Computed values

Within r2SCAN+rVV10, substitutional gallium on the germanium site in GeS₄Sb₂ (space group R3m, no. 160) (1 out of 4) (remark: doubtful: it includes the strain energy of another functional's geometry) is found to have a substitution energy of -0.41 eV.
A (110)-oriented surface of Al₂CoMn (space group P4/mmm, no. 123) (7.9 Å thick) was studied in GGA-PBE, where its magnetic moment equals 0.73 μB per atom.
Within GGA-PBEsol, ordered CuIn₀.₅Al₀.₅O₂ (space group C2/m, no. 12) is found to have an elastic Debye temperature of 438.0 K.
Within GGA-PBEsol, a (100)-oriented surface of GeNbSb (space group P4/nmm, no. 129) (3.7 Å thick) is found to have a mean distance to the nearest neighbour of 2.651 Å, a distance between the film's outermost nuclei of 1.890 Å and a shortest distance between two atoms of 2.588 Å.
The (100) surface of MnP (space group Pnma) (5.2 Å film) was studied in GGA-PBE (remark: doubtful), where its density of states within about 0.2 eV of the Fermi level equals 0.704 states/eV per atom.
Substitutional copper on the cadmium site (site 1 of 3) in ordered Cd₀.₅Zn₀.₅O (space group P3m1, no. 156) (1 out of 9) was studied in GGA-PBE (remark: doubtful: the moment doesn't fit the electron count, so bands are partly filled on this k-mesh), where its net spin moment of the cell equals 1.124 μB and its largest spin moment on one atom equals 0.620 μB.
Within DFT-LDA, the (11-20) surface of SnSiGe2 (space group P3m1) (8.2 Å film, hydrogen-capped) is found to have a calculated smallest direct gap of 1.546 eV.
Within DFT-LDA, C₂Mo₃N₂Ti (space group P3̄m1, no. 164) is found to have a density of states within about 0.4 eV of the Fermi level of 0.338 states/eV per atom.